[DFT (LDA)] ordered HfTe0.5Se0.5S, 2D slab, +1% biaxial strain in its plane (remark: doubtful): ionization potential = 5.82 eV
[LAK] boron antimonide, 2D slab: ionization potential = 4.41 eV
[HSE06@PBE] indium monotelluride, 2D slab: ionization potential = 5.78 eV
[hybrid DFT (HSE06)] TiMo3S6Se2, 2D slab, +3% biaxial strain in its plane (remark: doubtful: the step to a band edge, which was taken from another method's bands, may not hold here): ionization potential = 6.29 eV
[DFT (PBE)] SnBiSbS4, 2D slab (remark: doubtful): ionization potential = 5.87 eV
[PBE0@PBE] Ga3Te2Se, 2D slab (remark: doubtful): ionization potential = 5.92 eV
[DFT (r2SCAN)] cobalt chloride, 2D slab: ionization potential = 6.95 eV
[DFT (r2SCAN)] ordered WS0.5Se1.5, 2D slab, +3% uniaxial strain in its plane, at right angles to a shortest lattice vector (remark: doubtful): ionization potential = 5.35 eV
[PW91] GaTe, sheet, +6% uniaxial strain in its plane, at right angles to a shortest lattice vector: ionization potential = 5.32 eV
[DFT (PBE)] zirconium disulfide, 2D slab: ionization potential = 6.46 eV
[hybrid DFT (HSE06)] ZrSSe, 2D slab (remark: doubtful): ionization potential = 6.33 eV
[DFT (PBE)] SnSSe, sheet (remark: doubtful): ionization potential = 6.40 eV
[HSE06@PBE] BiSbSeTe2, 2D slab (remark: doubtful): ionization potential = 5.39 eV
[DFT (PBEsol)] indium oxychloride, 2D slab: ionization potential = 7.65 eV
[HSE06@PBE] MoSSe, 2D slab, +2% biaxial strain in its plane (remark: doubtful): ionization potential = 5.33 eV
[PW91] ordered BiInSe0.5Te2.5, 2D slab (remark: doubtful): ionization potential = 4.98 eV